When the gas-phase electron-impact dissociative ionization e + SiF<sub>2</sub>BrI → SiF<sub>2</sub>I⁺ + Br + 2e is calculated with r2SCAN-D4//ωB97X-D3(BJ) (remark: not checked against measurements), the thermochemical threshold at 0 K is 12.19 eV.
When the gas-phase dissociative ionization e⁻ + NsBu2 → CH3CH2CH(CH3)N⁺ (rearranged) + CH3CHCH2CH3 + 2 e⁻ (parent molecule: di-sec-butylaminyl radical) is calculated with CCSD(T)//ωB97X-D3(BJ) (remark: not checked against measurements), the thermochemical threshold at 0 K is 9.48 eV.
When the gas-phase dissociative ionization e⁻ + GeCl2(NEtMe) → GeCl2⁺ + NEtMe + 2 e⁻ is calculated with B2GP-PLYP-D3(BJ)//ωB97X-D3(BJ) (remark: not checked against measurements), the thermochemical threshold at 0 K is 11.38 eV.
We ran PBE0-D3(BJ)//ωB97X-D3(BJ) on the gas-phase dissociative ionization e⁻ + AsH2Ph → AsHPh⁺ + H + 2 e⁻ (remark: not checked against measurements) and found that its thermochemical threshold at 0 K is 10.45 eV.
We ran ωB97M-V//ωB97X-D3(BJ) on the process e⁻ + SiH<sub>2</sub>=NH → SiH<sub>2</sub>N⁻ + H (DEA, gas phase) (parent molecule: silanimine) (remark: not checked against measurements) and found that its thermochemical threshold at 0 K is 2.97 eV.
We ran B2GP-PLYP-D3(BJ)//ωB97X-D3(BJ) on the dissociative attachment process e + TaCl<sub>2</sub> → Cl + TaCl⁻ in the gas phase (remark: not checked against measurements; includes a large, rough spin-orbit shift; a ground state's spin is unsure) and found that its thermochemical threshold at 0 K is 3.99 eV.
When the Zn⁺ + SH + 2e⁻ product channel in the electron ionization of gas-phase Zn(SH) is calculated with r2SCAN-D4//ωB97X-D3(BJ) (remark: not checked against measurements), the thermochemical threshold at 0 K is 10.84 eV.
When the dipolar dissociation (DD) channel e⁻ + CrS<sub>2</sub> → S⁻ + [CrS]⁺ + e⁻ (gas phase) is calculated with PBE0-D3(BJ)//ωB97X-D3(BJ) (remark: not checked against measurements), the thermochemical threshold at 0 K is 8.85 eV.
We ran PBE0-D3(BJ)//ωB97X-D3(BJ) on the fragmentation of gaseous Sn(OH) into Sn⁻ and OH upon electron attachment (remark: not checked against measurements) and found that its thermochemical threshold at 0 K is 2.38 eV.
When the gas-phase dissociative electron attachment e⁻ + SiCpCl3 → SiCl3⁻ + Cp is calculated with PBE0-D3(BJ)//ωB97X-D3(BJ) (remark: not checked against measurements), the thermochemical threshold at 0 K is 0.27 eV.
When the dipolar dissociation (DD) channel e⁻ + ZrF<sub>4</sub> → F⁻ + [ZrF<sub>3</sub>]⁺ + e⁻ (gas phase) is calculated with PBE0-D3(BJ)//ωB97X-D3(BJ) (remark: not checked against measurements), the thermochemical threshold at 0 K is 11.27 eV.
We ran B2GP-PLYP-D3(BJ)//ωB97X-D3(BJ) on the gas-phase dissociative ionization e⁻ + Hf(NMe2)(OMe) → Hf(NMe2) + OCH3⁺ (rearranged) + 2 e⁻ (remark: not checked against measurements) and found that its thermochemical threshold at 0 K is 12.44 eV.
We ran CCSD(T)//ωB97X-D3(BJ) on the gas-phase dissociative electron attachment e⁻ + InMe2(NH2) → InMe2⁻ + NH2 (remark: not checked against measurements) and found that its thermochemical threshold at 0 K is 1.99 eV.
When the gas-phase dissociative ionization e⁻ + Si(OMe)3(OtBu) → Si(OMe)3 + OtBu⁺ (rearranged) + 2 e⁻ is calculated with B2GP-PLYP-D3(BJ)//ωB97X-D3(BJ) (remark: not checked against measurements), the thermochemical threshold at 0 K is 11.25 eV.
We ran PBE0-D3(BJ)//ωB97X-D3(BJ) on the gas-phase ion-pair formation e⁻ + ZrBr → Zr⁺ + Br⁻ + e⁻ (remark: not checked against measurements; a ground state's spin is unsure; an atom's spin-orbit lowering may be too small) and found that its thermochemical threshold at 0 K is 7.44 eV.
When the InF⁻ + OH channel of dissociative attachment to InF(OH) in the gas phase is calculated with ωB97M-V//ωB97X-D3(BJ) (remark: not checked against measurements), the thermochemical threshold at 0 K is 1.30 eV.
We ran B2GP-PLYP-D3(BJ)//ωB97X-D3(BJ) on the dissociative attachment process e + TaCl<sub>4</sub>Br → Br⁻ + TaCl<sub>4</sub> in the gas phase (remark: not checked against measurements) and found that its thermochemical threshold at 0 K is -0.13 eV.
We ran r2SCAN-D4//ωB97X-D3(BJ) on the gas-phase ion-pair formation e⁻ + GeH3Et → GeH3⁻ + C2H5⁺ + e⁻ (remark: not checked against measurements) and found that its thermochemical threshold at 0 K is 9.59 eV.
When the dissociative (e,2e) reaction of gas-phase BHI leading to neutral BI and the H⁺ ion is calculated with CCSD(T)//ωB97X-D3(BJ) (remark: not checked against measurements), the thermochemical threshold at 0 K is 16.40 eV.
We ran B2GP-PLYP-D3(BJ)//ωB97X-D3(BJ) on the gas-phase ion-pair formation e⁻ + SiH3(nBu) → SiH2(nBu)⁺ + H⁻ + e⁻ (remark: not checked against measurements) and found that its thermochemical threshold at 0 K is 9.98 eV.
When the dissociative (e,2e) reaction of gas-phase AlHBr leading to neutral AlBr and the H⁺ ion is calculated with CCSD(T)//ωB97X-D3(BJ) (remark: not checked against measurements), the thermochemical threshold at 0 K is 15.10 eV.
We ran ωB97M-V//ωB97X-D3(BJ) on the dissociative attachment process e + SnS<sub>2</sub> → S + SnS⁻ in the gas phase (remark: not checked against measurements) and found that its thermochemical threshold at 0 K is 1.39 eV.
We ran ωB97M-V//ωB97X-D3(BJ) on the gas-phase ion-pair formation e⁻ + BCl(NEt2) → BCl⁻ + NEt2⁺ (rearranged) + e⁻ (remark: not checked against measurements) and found that its thermochemical threshold at 0 K is 8.74 eV.
When the gas-phase DEA reaction InFCl₂ + e⁻ → InCl₂ + F⁻ is calculated with B2GP-PLYP-D3(BJ)//ωB97X-D3(BJ) (remark: not checked against measurements), the thermochemical threshold at 0 K is 1.05 eV.
When the dipolar dissociation (DD) channel e⁻ + VO<sub>2</sub>Br → O⁻ + [VOBr]⁺ + e⁻ (gas phase) is calculated with B2GP-PLYP-D3(BJ)//ωB97X-D3(BJ) (remark: not checked against measurements), the thermochemical threshold at 0 K is 13.17 eV.
We ran ωB97M-V//ωB97X-D3(BJ) on the gas-phase dissociative ionization e⁻ + SiHFI → SiHI⁺ + F + 2 e⁻ (remark: not checked against measurements) and found that its thermochemical threshold at 0 K is 13.73 eV.
When the gas-phase ion-pair formation e⁻ + MoCpH(CO) → MoCp(CO)⁺ + H⁻ + e⁻ is calculated with r2SCAN-D4//ωB97X-D3(BJ) (remark: not checked against measurements), the thermochemical threshold at 0 K is 8.45 eV.
We ran r2SCAN-D4//ωB97X-D3(BJ) on the gas-phase dissociative electron attachment e⁻ + Cu(acac)(C2H4) → Cu(C2H4)⁻ (as loosely held pieces) + acac (acac: acetylacetonato) (remark: not checked against measurements) and found that its thermochemical threshold at 0 K is 4.13 eV.
We ran B2GP-PLYP-D3(BJ)//ωB97X-D3(BJ) on the gas-phase dissociative electron attachment e⁻ + SnMe2(NH2) → SnMe2 + NH2⁻ (remark: not checked against measurements) and found that its thermochemical threshold at 0 K is 1.41 eV.
We ran B2GP-PLYP-D3(BJ)//ωB97X-D3(BJ) on the gas-phase electron-impact dissociative ionization e + AsFBr<sub>2</sub> → AsFBr⁺ + Br + 2e (remark: not checked against measurements) and found that its thermochemical threshold at 0 K is 11.30 eV.
We ran r2SCAN-D4//ωB97X-D3(BJ) on the gas-phase dissociative ionization e⁻ + BrF5 → BrF4⁺ + F + 2 e⁻ (remark: not checked against measurements) and found that its thermochemical threshold at 0 K is 13.36 eV.
When the gas-phase ion-pair formation e⁻ + Rh(EtCp)(C2H4) → Rh(C2H4)⁺ + EtCp⁻ + e⁻ is calculated with PBE0-D3(BJ)//ωB97X-D3(BJ) (remark: not checked against measurements), the thermochemical threshold at 0 K is 8.64 eV.